Th2N2Se (space group P-3m1) by G₀W₀@r2SCAN → lowest direct Eg^QP (G0W0 from r2SCAN) 2.56 eV, difference between the direct and fundamental band gaps (G0W0 from r2SCAN) 0.02 eV